Simulation summary

[DFT (PBEsol)] ZrSn3S8 in R-3m, Cl on the S site (Cl_S) (next to 3 Sn), 1/32 substitution (remark: doubtful): total magnetization of the cell = 0.000 μ_B, max. atomic spin moment ms = 0.000 μ_B
[DFT (PBE)] Li5CuCl6 in P3m1, Cd substituting for Li (site 2 of 5), 1 in 15 (remark: doubtful): total magnetization of the cell = 1 μ_B
[SCAN] CrF3 in R-3c, neutral H interstitial, 32-atom cell: total magnetization of the cell = 25 μ_B, max. atomic spin moment ms = 3.043 μ_B
[DFT (PBE)] marcasite-type RuAs2 in Pnnm, Mn substituting for Ru, 1 in 8 (remark: doubtful): total magnetization of the cell = 1 μ_B
[r2SCAN+rVV10] Bi2InSbS2Te4, Pb substituting for Bi (site 2 of 2) in a sheet, 1 in 4 (remark: doubtful: the moment doesn't fit the electron count, so bands are partly filled on this k-mesh): total magnetization of the cell = 0.892 μ_B, max. atomic spin moment ms = 0.067 μ_B
[PBEsol+D3(BJ)] Al5P2As3 in R3m, Pb on the Al site (Pb_Al) (site 3 of 5), 1/15 substitution (remark: doubtful): total magnetization of the cell = 0.000 μ_B, max. atomic spin moment ms = 0.000 μ_B
[DFT (r2SCAN)] chalcopyrite MgSiAs2 in I-42d, neutral Mg-on-Si antisite, 32-atom cell (remark: doubtful: the moment doesn't fit the electron count, so bands are partly filled on this k-mesh): total magnetization of the cell = 1.849 μ_B, max. atomic spin moment ms = 0.130 μ_B
[DFT (r2SCAN)] tetragonal perovskite SrHfO3, Bi on the Sr site (Bi_Sr), 1/8 substitution: total magnetization of the cell = 1 μ_B, max. atomic spin moment ms = 0.232 μ_B
[PW91] CdZnSn2O6 in R3, neutral vacant Cd site (Va_Cd), supercell size: 40 atoms: total magnetization of the cell = 2 μ_B, max. atomic spin moment ms = 0.109 μ_B
[DFT (PBEsol)] HfZrGe2O8 in I-4, Nb substituting for Ge (site 1 of 2), 1 in 4: total magnetization of the cell = 1 μ_B, max. atomic spin moment ms = 0.650 μ_B
[DFT (PBEsol)] Ga3Al2Sb5 in Cm, neutral vacant Ga site (Va_Ga) (site 2 of 3), supercell size: 30 atoms (remark: doubtful: the moment doesn't fit the electron count, so bands are partly filled on this k-mesh): total magnetization of the cell = 0.899 μ_B, max. atomic spin moment ms = 0.070 μ_B
[revPBE+D3(BJ)] CdZnO2 in P-4m2, neutral vacant Zn site (Va_Zn), supercell size: 32 atoms (remark: doubtful: the moment doesn't fit the electron count, so bands are partly filled on this k-mesh): total magnetization of the cell = 1.489 μ_B, max. atomic spin moment ms = 0.163 μ_B
[DFT (PBE)] Zn3Al2S6 in R3, Ga on the Zn site (Ga_Zn), 1/9 substitution (remark: doubtful: the moment doesn't fit the electron count, so bands are partly filled on this k-mesh): total magnetization of the cell = 0.865 μ_B, max. atomic spin moment ms = 0.249 μ_B
[DFT (PBEsol)] CuI in R3m, Zn on the Cu site (Zn_Cu) (site 4 of 4), with 6.25% zinc (remark: doubtful: the moment doesn't fit the electron count, so bands are partly filled on this k-mesh): total magnetization of the cell = 0.589 μ_B, max. atomic spin moment ms = 0.159 μ_B
[DFT (r2SCAN)] ScTaO4 in I-4m2, F on the O site (F_O) (next to 1 Sc and 2 Ta), with 25% fluorine (remark: doubtful: the moment doesn't fit the electron count, so bands are partly filled on this k-mesh): total magnetization of the cell = 0.551 μ_B, max. atomic spin moment ms = 0.416 μ_B
[PBE+U] cubic perovskite SrTiO3, neutral Ti antisite on the Sr site (Ti_Sr), supercell size: 40 atoms: total magnetization of the cell = 2 μ_B, max. atomic spin moment ms = 1.798 μ_B
[DFT (PBEsol)] diaboleite (H4Pb2CuO4Cl2), neutral vacant Pb site (Va_Pb), supercell size: 26 atoms: total magnetization of the cell = 0.000 μ_B, max. atomic spin moment ms = 0.000 μ_B
[DFT-LDA] LiCuGa2S4 in I-42m, neutral vacant Ga site (Va_Ga), supercell size: 32 atoms (remark: doubtful): total magnetization of the cell = 0.443 μ_B, max. atomic spin moment ms = 0.044 μ_B
[r2SCAN+rVV10] InAlPSb in R3m, neutral vacant In site (Va_In), supercell size: 28 atoms (remark: doubtful: the moment doesn't fit the electron count, so bands are partly filled on this k-mesh): total magnetization of the cell = 1.75 μ_B, max. atomic spin moment ms = 0.267 μ_B
[r2SCAN+rVV10] GeSiO4 in Cmmm, neutral F interstitial (F_i), supercell size: 24 atoms: total magnetization of the cell = 1 μ_B, max. atomic spin moment ms = 0.598 μ_B
[DFT (PBEsol)] In2GaAlP4 in Pmm2, neutral vacant P site (Va_P) (next to 2 Ga and 2 In), supercell size: 32 atoms (remark: doubtful: the moment doesn't fit the electron count, so bands are partly filled on this k-mesh): total magnetization of the cell = 0.685 μ_B, max. atomic spin moment ms = 0.074 μ_B
[DFT (PBE)] AgBiMo2O8 in I-4, vanadium on the Mo site (site 1 of 2), 1/4 substitution: total magnetization of the cell = 0.999 μ_B, max. atomic spin moment ms = 0.229 μ_B
[DFT-LDA] LaYAl2O6 in R32, neutral Al vacancy, 40-atom cell: total magnetization of the cell = 2.967 μ_B, max. atomic spin moment ms = 0.318 μ_B
[PBE+D3] SeO2 in Pmc21, N on the O site (N_O) (site 1 of 3), 1/16 substitution: total magnetization of the cell = 1 μ_B, max. atomic spin moment ms = 0.821 μ_B
[PBE+D3] cubic AlP, neutral vacant Al site (Va_Al), supercell size: 54 atoms (remark: doubtful: the moment doesn't fit the electron count, so bands are partly filled on this k-mesh): total magnetization of the cell = 1.25 μ_B, max. atomic spin moment ms = 0.099 μ_B
[PBEsol+D3] In3GaSe2S2 in P3m1, Cd substituting for In (next to 1 In and 3 S), 1 in 12 (remark: doubtful: a missing or small moment may come from starting with too little spin, or none): total magnetization of the cell = 0.000 μ_B, max. atomic spin moment ms = 0.000 μ_B
[vdW-DF-C09] SnSi4 in Cm, neutral vacant Sn site (Va_Sn) (site 1 of 2), supercell size: 30 atoms (remark: doubtful: the moment doesn't fit the electron count, so bands are partly filled on this k-mesh): total magnetization of the cell = 0.555 μ_B, max. atomic spin moment ms = 0.242 μ_B
[DFT (r2SCAN)] GeSi15 in Cm, neutral Si vacancy (site 12 of 15), 48-atom cell (remark: doubtful: the moment doesn't fit the electron count, so bands are partly filled on this k-mesh): total magnetization of the cell = 1 μ_B, max. atomic spin moment ms = 0.215 μ_B
[DFT (PBE)] InHF2 in P4/mmm, O on the F site (O_F), with 25% oxygen: total magnetization of the cell = 0.991 μ_B
[r2SCAN+rVV10] α-SnSe in Pnma, Al on the Sn site (Al_Sn), with 12.5% aluminum: total magnetization of the cell = 1 μ_B, max. atomic spin moment ms = 0.172 μ_B
[DFT (PBEsol)] Ba2RuNbO6 in P4/mmm, N on the O site (N_O) (next to 2 Nb), with 16.7% nitrogen (remark: doubtful): total magnetization of the cell = 1.147 μ_B, max. atomic spin moment ms = 0.770 μ_B
[DFT (r2SCAN)] CdAl2Te4 in I41/amd, Ga substituting for Cd, 1 in 4 (remark: doubtful: the moment doesn't fit the electron count, so bands are partly filled on this k-mesh): total magnetization of the cell = 0.551 μ_B, max. atomic spin moment ms = 0.096 μ_B